At the HSE06 level, H at an interstitial site in amorphous Sn-Zn oxide (Sn:Zn = 1:1 at. ratio) (mean over sites) (remark: a learned potential made the glass; not checked against measurements; some of its traps are shallow in r2SCAN, and may ionise in a larger cell) shows an energy as a hydroxyl beside two trapped electrons less that as a hydride (charge -1) of -0.79 eV.